LAK on r²SCAN geometries run on a-InGaZnO4 (low density, 5.24 g/cc), Ga atom (neighbours O at 1.82, 1.86 and 1.94 Å; nearest metal Zn at 2.83 Å; 1.87 Å from the defect) with the most spin in its sphere at an O vacancy (charge +1; the missing O was bonded to 1 Ga and 2 Zn; nearest metals Ga at 1.9 Å, Zn at 2.3 Å, Zn at 2.3 Å, Zn at 3.1 Å and In at 3.7 Å) (remark: not checked against measurements; a learned potential made the glass; the isotropic part lacks core polarization; this form is never the stable one in HSE06) finished: isotropic hyperfine coupling a_iso of gallium-69 = 2852 MHz, ⁶⁹Ga hyperfine tensor principal component with the smallest absolute value = 2776 MHz, intermediate-magnitude ⁶⁹Ga A-tensor principal component = 2778 MHz, largest-magnitude principal component of the gallium-69 hyperfine interaction = 3002 MHz
LAK on r²SCAN geometries run on amorphous Ga2O3, Ga atom (neighbours O at 1.82, 1.83, 1.86 and 1.89 Å; nearest metal Ga at 2.96 Å; 2.49 Å from the defect) at interstitial H (charge 0; as H on metal; nearest metals Ga at 1.8 Å, Ga at 2.5 Å, Ga at 2.5 Å, Ga at 2.8 Å and Ga at 3.0 Å) (remark: a learned potential made the glass; the isotropic part lacks core polarization; this form is never the stable one in HSE06) finished: isotropic hyperfine coupling a_iso of gallium-69 = -74.4 MHz, ⁶⁹Ga hyperfine tensor principal component with the smallest absolute value = -71.3 MHz, intermediate-magnitude ⁶⁹Ga A-tensor principal component = -73.5 MHz, largest-magnitude principal component of the gallium-69 hyperfine interaction = -78.4 MHz